InAl2N3 (indium aluminum nitride) (Cc, monoclinic), +1.5% biaxial strain in the (010) plane, other dimensions held by PBEsol → calculated band gap 1.89 eV
HfSiC2 (P3m1) by GW (G0W0@PBE) → calculated band gap 1.23 eV
intermetallic Ni2Al5 (R-3m, rhombohedral), -0.8% biaxial strain in the (0001) plane by LDA → calculated band gap 0.00 eV
WMoS4, sheet by HSE06 → calculated band gap 2.33 eV
cubic ZrO2 by PBE → calculated band gap 3.29 eV; vs experiment: band gap 5.8 eV (cubic fluorite, indirect)
ordered In0.5Ga0.5As0.5P0.5 (P3m1, trigonal) by r2SCAN → calculated band gap 0.51 eV
SnZn5S6 (tin zinc sulfide) (P3m1, trigonal) by revPBE → calculated band gap 0.59 eV
ordered Ga0.5Al0.5Sb (P-4m2, tetragonal), +1% uniaxial strain along [110] by WC → calculated band gap 0.23 eV
Cd4SSeTe2 (P3m1), P3m1 order with 10% unlike pairs by HSE06 → calculated band gap 0.93 eV
ZrNBr, 2D form by HSE06@PBE → calculated band gap 3.14 eV
ScAl3O6 (scandium aluminum oxide) (R3, rhombohedral) by HSE06 → calculated band gap 7.19 eV
Sn3SiO8 (R-3), +1% biaxial strain in the (0001) plane, other dimensions held by PBEsol → calculated band gap 1.07 eV
rutile SnO2 (P4_2/mnm, tetragonal) by LDA (remark: doubtful) → calculated band gap 1.13 eV; vs experiment: band gap 3.6 eV (n-type)
PbSi3C3Sn (P3m1, trigonal), -1.6% biaxial strain in the (0001) plane by r2SCAN → calculated band gap 0.00 eV
ordered CuIn0.5Ga0.5O2 (P-3m1, trigonal) by PBEsol → calculated band gap 0.30 eV
HfNbSi2C4 (P3m1), -1.5% uniaxial strain along [0001] by LDA → calculated band gap 0.00 eV